Computed values

We ran r²SCAN on r²SCAN+rVV10 geometries on a free-standing (101) film of 6 cation layers cut from tetragonal (P42/nmc) HfO2 (indexed on a 3.6 × 3.6 × 5.2 Å cell, with 2 H2O taken up on each face, doped with 2 Al for Hf and 1 O vacancy per 45 Å² cell, dopants in the second cation layer at the face with the lower vacuum level before doping) (remark: the same calculation in r2SCAN+rVV10 missed its lab check; includes the doped film's leaving its phase) and found that its Al segregation energy with respect to the middle of the slab (negative values favor segregation) is -0.096 eV per Al.
We ran one-shot HSE06 on r²SCAN+rVV10 orbitals and geometries on a free-standing (111) slab of polar orthorhombic (Pca21) ZrO2 with 6 cation layers (polar axis c, with 1 × (OH⁻ added on the positive face and H⁺ added on the negative face), doped with 1 Al for Zr and 1 interstitial H per 46 Å² cell, dopants in the outermost cation layer at the polarization's positive face) (remark: the same calculation in r2SCAN+rVV10 missed its lab check) and found that its Al segregation energy with respect to the middle of the slab (negative values favor segregation) is -1.293 eV per Al.
When a substrate-free GeO2 film (tetragonal rutile, P42/mnm) with (110) orientation and 6 layers of cations (2×1 cell, bare, 2 Al on Ge sites and 1 O vacancy per 36 Å² cell, dopants in the outermost cation layer) is calculated with r²SCAN+rVV10 (remark: this method missed its lab check), the Al segregation energy with respect to the middle of the slab (negative values favor segregation) is -0.549 eV per Al.